Calculated properties

crystal & space group & system & method & calculated VBM–CBM gap [eV] \\
\hline
(11$\bar{2}$0)-oriented IrRbTe$_{2}$ surface & R$\bar{3}$m, rhombohedral & 10.3 Å slab & HSE & 0.72 \\
(1 1 1)-oriented Ru$_{6}$Nb$_{2}$B surface & Fm$\bar{3}$m, cubic & 9.1 Å slab & r²SCAN & 0.00 \\